PBEsol gives a Si-for-Ga substitution (SiGa) (10-fold site) in Ga₄Ir₂Sc in R3̄m (1 out of 16) a substitution energy of -0.5 eV.

MACE-MPA-0 (machine-learned potential) predicts that Ta substituting for Ti in Ti2NbZn3 in P4/mmm (1 in 8) has a substitution energy of 0.3 eV.

MACE-MPA-0 (machine-learned potential) gives S substituting for C (site 2 of 5) in SiC in P3m1 (1 in 20) (remark: doubtful: the cell, or its vacuum, may be too small for this result) a substitution energy of 1.9 eV.

r2SCAN+SOC gives Ta substituting for Zr (site 3 of 3) in ScZr5Ru4 in P4/mmm (1 in 20) (remark: doubtful: it includes the strain energy of another functional's geometry) a substitution energy of 0.7 eV.

LDA gives a Ti-for-W substitution (TiW) in Rh₃W in P6₃/mmc (1 out of 6) (remark: doubtful: it includes the strain energy of another functional's geometry) a substitution energy of -1.7 eV.

PBEsol predicts that a Ga-for-Sn substitution (GaSn) in SnPb₄SeTe₄ in R3̄m (1 out of 4) has a substitution energy of 0.5 eV.

PBEsol predicts that a Bi-for-Y substitution (BiY) (site 2 of 2) in ZnY₂O₄ in C2/m (1 out of 8) has a substitution energy of 6.4 eV.

HSE06 predicts that a Cs-for-Ba substitution (CsBa) in B1 barium oxide (1 out of 27) has a substitution energy of 4.5 eV.

HSE06 gives Ni substituting for Pt (site 2 of 4) in CaY3Pt8 in P3m1 (1 in 24) a substitution energy of 0.9 eV.

r2SCAN+SOC gives an Al-for-Ir substitution (AlIr) in IrNiCuS₄ in Imma (1 out of 4) (remark: doubtful: it includes the strain energy of another functional's geometry) a substitution energy of -1.8 eV.

PET-OMat-S (machine-learned potential) predicts that an In-for-Pd substitution (InPd) in CsCl-type PdSc (1 out of 16) has a substitution energy of 1.1 eV.

SevenNet-l3i5 (machine-learned potential) predicts that a F-for-O substitution (FO) (next to 3 Hf) in lead hafnate (PbHfO₃) in P1̄ (1 out of 18) has a substitution energy of 0.1 eV.